When the (11-20) surface plane of ordered In0.5Ga0.5P0.25Sb0.75 (P3m1, no. 156) (4.3 Å thick) is calculated with EV93, the calculated band gap is 1.67 eV. We ran rev-vdW-DF2 on a (110)-oriented film of Zr2NbIn (t ≈ 12 Å, outermost In atoms replaced with Pb) and found that its density of states N(E) averaged over approximately EF ± 0.2 eV is 1.171 states/eV per atom.